Simulation summary

(cyclopentadienyl)tris(dimethylamido)hafnium adsorbed on a full inhibitor layer of ethanol (bound by EtOH → C2H5O* + ½ H2; 6.7 per nm²), less one molecule per cell, on clean tungsten (110) surface (supercell area of 1.48 nm²) was studied in r2SCAN+rVV10 (remark: the reference layer relaxed to a lower form), where its d_min(H_molecule–C_inhibitor) equals 2.70 Å, its height of the precursor Hf atom above the topmost heavy atom of the undisturbed layer equals 3.4 Å and its total Bader charge of the adsorbed molecule equals 0.01 e.

Bis(ethylcyclopentadienyl)ruthenium adsorbed on a full inhibitor layer of butylphosphonic acid (bound by BuPO3H2 → PC4H10O3* + ½ H2; 5.9 per nm²) on bare Mo(110) (1.54 nm² cell) was studied in r2SCAN+rVV10, where its d_min(H_molecule–C_inhibitor) equals 2.70 Å, its height of the precursor Ru atom above the topmost heavy atom of the undisturbed layer equals 3.6 Å and its total Bader charge of the adsorbed molecule equals 0.01 e.

Within r2SCAN+rVV10, tetrakis(dimethylamido)hafnium adsorbed on a full inhibitor layer of pyrrole (bound by pyrrole + OH* → C4H4N* + H2O; 3.3 per nm²) on amorphous HfO2 with 6.7 OH per nm² (1.19 nm² cell) (remark: one patch of a glass that a learned potential made) is found to have a d_min(H_molecule–C_inhibitor) of 2.44 Å, a height of the precursor Hf atom above the topmost heavy atom of the undisturbed layer of 0.8 Å and a total Bader charge of the adsorbed molecule of 0.00 e.

(1-ethyl-1,4-cyclohexadiene)(ethylbenzene)ruthenium adsorbed on a full inhibitor layer of trimethoxy(propyl)silane (bound by Si(nPr)(OMe)3 + H* → SiC5H13O2* + CH4O; 2.8 per nm²) on amorphous SiO2 with 4.1 OH per nm² (1.45 nm² cell) was studied in r2SCAN+rVV10 (remark: crowded by its periodic images; one patch of a glass that a learned potential made; the slab has a lower form), where its d_min(H_molecule–C_inhibitor) equals 2.58 Å, its height of the precursor Ru atom above the topmost heavy atom of the undisturbed layer equals 2.5 Å and its total Bader charge of the adsorbed molecule equals 0.01 e.

Bis(ethylcyclopentadienyl)ruthenium adsorbed on a full inhibitor layer of aniline (bound by aniline → C6H6N* + ½ H2; 3.4 per nm²) on bare WC(0001), ending in W (supercell area of 0.88 nm²) was studied in r2SCAN+rVV10 (remark: crowded by its periodic images), where its d_min(H_molecule–C_inhibitor) equals 2.45 Å, its height of the precursor Ru atom above the topmost heavy atom of the undisturbed layer equals 2.0 Å and its total Bader charge of the adsorbed molecule equals -0.03 e.

Tricarbonyl(trimethylenemethane)ruthenium adsorbed on a full inhibitor layer of acetic acid (bound by AcOH + OH* → C2H3O2* + H2O; 3.9 per nm²) on amorphous Ta2O5 with 4.7 OH per 100 Å² of surface (supercell area of 1.27 nm²) was studied in r2SCAN+rVV10 (remark: one patch of a glass that a learned potential made; the slab has a lower form), where its d_min(H_molecule–C_inhibitor) equals 2.47 Å, its height of the precursor Ru atom above the topmost heavy atom of the undisturbed layer equals -1.0 Å and its total Bader charge of the adsorbed molecule equals 0.01 e.

Tricarbonyl(trimethylenemethane)ruthenium adsorbed on a full inhibitor layer of benzoic acid (bound by PhCOOH + NH2* → C7H5O2* + NH3; 4.3 per nm²), less one molecule per cell, on non-crystalline Si3N4 with 4.3 surface NH2 and 4.3 surface NH per square nanometer (supercell area of 1.16 nm²) was studied in r2SCAN+rVV10 (remark: one patch of a glass that a learned potential made; the slab has a lower form), where its d_min(H_molecule–C_inhibitor) equals 2.84 Å, its height of the precursor Ru atom above the topmost heavy atom of the undisturbed layer equals 1.2 Å and its total Bader charge of the adsorbed molecule equals -0.03 e.

Bis(cyclopentadienyl)dihydridomolybdenum adsorbed on a full inhibitor layer of aniline (bound by aniline + OH* → C6H6N* + H2O; 4.5 per nm²), less one molecule per cell, on amorphous Al2O3 with 7.2 OH per nm² (1.11 nm² cell) was studied in r2SCAN+rVV10 (remark: one patch of a glass that a learned potential made; the slab has a lower form), where its d_min(H_molecule–C_inhibitor) equals 2.72 Å, its height of the precursor Mo atom above the topmost heavy atom of the undisturbed layer equals 2.3 Å and its total Bader charge of the adsorbed molecule equals -0.01 e.

Tricarbonyl(trimethylenemethane)ruthenium adsorbed on a full inhibitor layer of (dimethylamino)trimethylsilane (bound by SiMe3(NMe2) + H* → SiC3H9* + C2H7N; 2.5 per nm²) on Ru(0001) surface covered by disordered RuO2 with 3.8 OH/nm² (Ru native-oxide model) (supercell area of 1.57 nm²) was studied in r2SCAN+rVV10 (remark: one patch of a glass that a learned potential made), where its d_min(H_molecule–C_inhibitor) equals 2.58 Å, its height of the precursor Ru atom above the topmost heavy atom of the undisturbed layer equals 2.1 Å and its total Bader charge of the adsorbed molecule equals -0.02 e.